| Crystal | Space group | System | Method | Mean lattice thermal conductivity in grains of 20 nm at 300 K by the Boltzmann equation in r2SCAN, with one element's mass changed [W/(m K)] |
|---|---|---|---|---|
| aluminium monoselenide | R3m | temperature: 300, grain: 20, mass of: Al, mass: 171.7 | Boltzmann equation in r2SCAN+rVV10, with Al's mass set to 171.7 | 2.72 |